At the DFT-r2SCAN level, Sn₆MoTi₁₁ (No. 162) shows a bulk modulus of 119 GPa.

At the DFT-r2SCAN level, InTa₃₆Si₁₇C₁₈ (No. 8) shows a bulk modulus of 225 GPa.

According to r2SCAN+rVV10, Zn₅S₃F₄ (No. 18) has a bulk modulus of 92 GPa.

According to r2SCAN+rVV10, LiDyTe2 (R-3m) has a bulk modulus of 37 GPa.